crystal & case & method & remark & result \\
\hline
N-site-doped InN (P63mc, [O]/([O]+[N]) = 6.25%, N_O = 2.0×10²¹ cm⁻³) & periodically repeated neutral dopants, lattice constants fixed at the undoped r2SCAN values, no SOC & TASK on r2SCAN geometries & not checked against measurements & band velocity at the Fermi surface normalized to the undoped band's (corrected for the dopant array's band folding) 1; fraction of spectral weight remaining in the unfolded band at the Fermi surface (FS) 94 %; O band character at E$_F$ 4.8 %; Fermi-surface band character from the original atom on the dopant site, before substitution 3.9 % \\
CdS:Cl (wurtzite, P6₃mc) with Cl replacing 2.78% of the S atoms (5.5×10²⁰ cm⁻³) & periodic dopant array, charge state q = 0, cell fixed to the undoped r2SCAN+rVV10 lattice, no SOC & r²SCAN & not checked against measurements & band velocity at the Fermi surface normalized to the undoped band's (corrected for the dopant array's band folding) 0.99; fraction of spectral weight remaining in the unfolded band at the Fermi surface (FS) 98 %; Cl band character at E$_F$ 1.5 %; Fermi-surface band character from the original atom on the dopant site, before substitution 1.5 % \\
monoclinic β polymorph of Ga$_2$O$_3$ (C2/m) with Ga-site V doping (site fraction 4.17%, dopant density 1.6×10²¹/cm³) & ordered neutral dopants, site CN = 6 (O neighbors), undoped-host lattice (r2SCAN), site sym. m, w/o SOC & TASK on r2SCAN geometries & not checked against measurements & conduction band velocity normalized to the undoped band's at the level one electron per dopant would reach (corrected for the dopant array's band folding) 0.89; conduction-band unfolding weight at the nominal Fermi energy for one electron per impurity 81 %; site-projected CB weight on V (at the filling level for 1 electron/dopant) 9.4 %; percentage contribution of the replaced atom to the undoped conduction band, at the level it would fill to if each dopant gave one electron 2.1 % \\
Sn-substituted cubic BN (F-43m) ([Sn] = 2.7×10²¹ cm⁻³, 3.12% of B sites) & periodically repeated neutral dopants, lattice constants fixed at the undoped r2SCAN values, no SOC & HSE06 on r2SCAN geometries & not checked against measurements & band velocity at the Fermi surface normalized to the undoped band's (corrected for the dopant array's band folding) 0.96; fraction of spectral weight remaining in the unfolded band at the Fermi surface (FS) 91 %; Sn band character at E$_F$ 10 %; Fermi-surface band character from the original atom on the dopant site, before substitution 1.9 % \\
F-doped α-Ga$_2$O$_3$ (R-3c) with 2.08% of the O sites substituted (1.3×10²¹ cm⁻³) & periodically repeated neutral dopants, lattice constants fixed at the undoped r2SCAN values, no SOC & TASK on r2SCAN geometries & not checked against measurements & band velocity at the Fermi surface normalized to the undoped band's (corrected for the dopant array's band folding) 1; fraction of spectral weight remaining in the unfolded band at the Fermi surface (FS) 98 %; F band character at E$_F$ 0.7 %; Fermi-surface band character from the original atom on the dopant site, before substitution 1.0 % \\
heavily Be-doped InAlP$_2$ (P-4m2) with 3.12% substitution on the In sublattice (3.4×10²⁰ cm⁻³) & neutral dopants arranged periodically in an ordered alloy, fixed undoped r2SCAN cell, without spin-orbit interaction & TASK on r2SCAN geometries & not checked against measurements & band velocity at the Fermi surface normalized to the undoped band's (corrected for the dopant array's band folding) 0.99; fraction of spectral weight remaining in the unfolded band at the Fermi surface (FS) 97 %; Be band character at E$_F$ 0.4 %; Fermi-surface band character from the original atom on the dopant site, before substitution 0.5 % \\
Si-doped Zn$_2$SnO$_4$ (P$_{4122}$), 6.25% Si_Zn, 1.5×10²¹ cm⁻³ & periodically repeated neutral dopants, site with 4 O neighbors and point symmetry 2, r2SCAN lattice constants of the pristine host, no SOC & r²SCAN & not checked against measurements; another form is close in energy, and other methods may prefer it & band velocity at the Fermi surface normalized to the undoped band's (corrected for the dopant array's band folding) 0.96; fraction of spectral weight remaining in the unfolded band at the Fermi surface (FS) 93 %; Si band character at E$_F$ 1.1 %; Fermi-surface band character from the original atom on the dopant site, before substitution 1.7 % \\
InAlP$_2$ (P-4m2) with 6.25% Te substitution for P (1.4×10²¹ cm⁻³) & neutral dopants arranged periodically in an ordered alloy, fixed undoped r2SCAN cell, without spin-orbit interaction & TASK on r2SCAN geometries & not checked against measurements & band velocity at the Fermi surface normalized to the undoped band's (corrected for the dopant array's band folding) 0.99; fraction of spectral weight remaining in the unfolded band at the Fermi surface (FS) 94 %; Te band character at E$_F$ 3.6 %; Fermi-surface band character from the original atom on the dopant site, before substitution 2.4 % \\